## interstitial H near the interface of amorphous La2O3 on amorphous SiO2, 4.0 Å into the amorphous La2O3 from interface 1, bonded to 1 O at charge +2, bonded to 2 La at charge -1
r2SCAN results
remark: one site in one model; the glass itself may hold the carrier; not converged with the cell's size; its depth differs with its charge; the same calculation in HSE06 missed its lab check
(+2/+1) charge transition level above the a-La2O3 VBM: 0.22 eV

## an O vacancy with added 2 F near the interface of amorphous La2O3 on amorphous HfO2, 0.5 Å into the amorphous HfO2 from interface 1
r2SCAN results
remark: one site in one model; a metastable level in HSE06; includes a wider rearrangement of the stack; involves a charge at which the stack's own anions bond to each other; its depth differs with its charge; the same calculation in HSE06 missed its lab check
(+2/+1) charge transition level above the a-La2O3 VBM: 1.22 eV